{"compound": "the gas-phase oxidative addition Ir(Me-amd)(CO)2 + HI → IrH(Me-amd)I(CO)2", "system": "Me-amd: N,N'-dimethylacetamidinate", "method": "ωB97X-D3(BJ)", "remark": "the path may end in a higher isomer of the product", "I-H distance (broken bond, in the product) [Å]": 4.31, "I-H Mayer bond order (broken bond, in the product)": 0.12, "Ir-I distance (new bond in the product) [Å]": 2.73, "Ir-I Mayer bond order (new bond in the product)": 0.61, "Ir-H distance (new bond in the product) [Å]": 1.59, "Ir-H Mayer bond order (new bond in the product)": 0.78}